First-principles data

Rb2VI5 (space group Cm) was studied in r²SCAN+U+rVV10, where its calculated lowest direct bandgap equals 1.05 eV and its calculated E_g^SOC equals 0.99 eV.